First-principles data

hybrid DFT (HSE06) gives RuWN2 (space group P3m1, No. 156) a calculated Eg of 0.00 eV. PET-OMAD-S (machine-learned potential) predicts that TiNb3Al2C2 (space group P-3m1, No. 164) (+1% equibiaxial strain in (0001)) has a total energy per atom referenced to zero strain of 2.566 meV atom⁻¹ and an average in-plane stress (tensile positive) of 2.841 GPa. DFT-PBE gives ZrTiO4 (space group Pmma, No. 51) (-3% equibiaxial strain in (001)) a total energy per atom referenced to zero strain of 18.57 meV atom⁻¹ and an average in-plane stress (tensile positive) of -7.535 GPa. PBE+D3(BJ) gives TlInNP (space group R3m, No. 160) (under an applied pressure of 6 GPa) a total DOS at the Fermi energy of 0.186 states/eV per atom.